Computed values

Formula, System, Method, Remark, Result
"(Sr, Hf) co-substituted perovskite BaTiO₃ (4 Sr on Ba sites and 4 Hf on Ti sites per 8 formula units)", "single quasirandom supercell, lattice fixed at its zero-stress parameters, P1 symmetry, a ≤ b ≤ c in pseudocubic notation, single-domain state at 0 K", r²SCAN+rVV10 with PBEsol's Born charges and ε∞, "this method missed its lab check; the cell is polar, so this may be a frozen ferroelectric's response", avg. static dielectric constant κ 52.5; static dielectric constant along a 51.4; static dielectric tensor component εbb 56.1; static dielectric constant along c 50.0
"Hf₀.₅Zr₀.₅O₂ in the tetragonal P42/nmc structure with Pr replacing 6.25% of the cations, charge-balanced by vacancies on 1.56% of the O sites", "0 GPa, Hf₁₅Zr₁₅Pr₂O₆₃ quasirandom supercell, single configuration", PBEsol, "the same calculation in r2SCAN+rVV10 missed its lab check; the tetragonal cell is distorted, and is tetragonal only on average", "mean static k value at fixed strain 52.8; smallest principal component of the clamped static dielectric tensor 23.4; median principal value of the static relative permittivity tensor, constant strain 53.3; largest principal static relative permittivity ε^S 81.8"
polar orthorhombic (Pca21) HfO2 with Tm on 6.25% of the cation sites and compensating vacancies on 1.56% of the O sites, "stress-free, one quasi-random Hf30Tm2O63 cell", LDA, -, mean static k value at fixed strain 21.0; static dielectric constant along the long a axis at fixed strain 18.8; static dielectric tensor component ε22 at constant strain 22.8; clamped static relative permittivity along the polar axis c 21.5
"(Ta, N) co-substituted perovskite SrZrO₃ (1 Ta on Zr sites and 1 N on O sites per 8 formula units)", "stress-free P1 cell, most stable ordering found, pseudocubic frame with a ≤ b ≤ c, single-domain state at 0 K, strain held fixed", r²SCAN+rVV10 with PBEsol's Born charges and ε∞, "this method missed its lab check; the cell is polar, so this may be a frozen ferroelectric's response", avg. static dielectric constant κ 37.5; static dielectric constant along a 38.4; static dielectric tensor component εbb 37.5; static dielectric constant along c 36.5
polar o-HfO₂ co-doped on the cation sublattice with Ba (3.12%) and Mo (3.12%), "0 GPa, Hf₃₀BaMoO₆₄ quasirandom supercell, single configuration", HSE06, -, mean static k value at fixed strain 25.9; static dielectric constant along the long a axis at fixed strain 20.4; static dielectric tensor component ε22 at constant strain 28.0; clamped static relative permittivity along the polar axis c 29.2
rutile-structured TiO₂ with Ti-site co-substitution of 1 Zn and 1 W per 16-f.u. supercell, "lowest-energy ordering among those sampled, stress-free, SG Fmm2, parent rutile axes with a ≤ b, single domain at 0 K under clamped (fixed-strain) conditions", r²SCAN+rVV10 with PBEsol's Born charges and ε∞, this method missed its lab check; functionals disagree over twofold along one direction; undoped rutile TiO2 comes out much too soft, avg. static dielectric constant κ 349; static dielectric constant along a 342; static dielectric tensor component εbb 342; static dielectric constant along c 364
P21/c-phase Hf₀.₅Zr₀.₅O₂ with 12.5% of the cation sites taken by Gd and 6.25% of the anion sites taken by F, "0 GPa, Hf₁₄Zr₁₄Gd₄O₆₀F₄ quasirandom supercell, single configuration", HSE06, -, "mean static k value at fixed strain 17.7; smallest principal component of the clamped static dielectric tensor 15.3; median principal value of the static relative permittivity tensor, constant strain 18.4; largest principal static relative permittivity ε^S 19.5"
monoclinic (P21/c) HfO2 with Y on 3.12% of the cation sites and P on 3.12% of the cation sites, "stress-free, one quasi-random Hf30YPO64 cell", LDA, -, "mean static k value at fixed strain 17.0; smallest principal component of the clamped static dielectric tensor 14.5; median principal value of the static relative permittivity tensor, constant strain 17.5; largest principal static relative permittivity ε^S 19.2"
tetragonal polymorph of ZrO₂ (P42/nmc) with 6.25% of its cation sites taken by Sr and 6.25% by W, "0 GPa, Zr₂₈Sr₂W₂O₆₄ quasirandom supercell, single configuration", r2SCAN, "the same calculation in r2SCAN+rVV10 missed its lab check; the tetragonal cell is distorted, and is tetragonal only on average", "mean static k value at fixed strain 50.6; smallest principal component of the clamped static dielectric tensor 21.8; median principal value of the static relative permittivity tensor, constant strain 50.8; largest principal static relative permittivity ε^S 79.1"
polar o-ZrO₂ co-doped on the cation sublattice with La (12.5%) and Mo (6.25%), "0 GPa, Zr₂₆La₄Mo₂O₆₄ quasirandom supercell, single configuration", r2SCAN, -, mean static k value at fixed strain 32.0; static dielectric constant along the long a axis at fixed strain 23.4; static dielectric tensor component ε22 at constant strain 35.5; clamped static relative permittivity along the polar axis c 37.0
tetragonal polymorph of ZrO₂ (P42/nmc) with 12.5% of its cation sites taken by La and 6.25% by W, "0 GPa, Zr₂₆La₄W₂O₆₄ quasirandom supercell, single configuration", HSE06, "the same calculation in r2SCAN+rVV10 missed its lab check; the tetragonal cell is distorted, and is tetragonal only on average; the cell is held, and may deform if free; functionals disagree widely", "mean static k value at fixed strain 49.0; smallest principal component of the clamped static dielectric tensor 23.8; median principal value of the static relative permittivity tensor, constant strain 53.9; largest principal static relative permittivity ε^S 69.2"
"monoclinic ZrO₂ (P21/c) alloyed with Y and V at 6.25% and 6.25% of the metal sites, respectively", "0 GPa, Zr₂₈Y₂V₂O₆₄ quasirandom supercell, single configuration", HSE06, -, "mean static k value at fixed strain 21.2; smallest principal component of the clamped static dielectric tensor 16.5; median principal value of the static relative permittivity tensor, constant strain 22.0; largest principal static relative permittivity ε^S 25.0"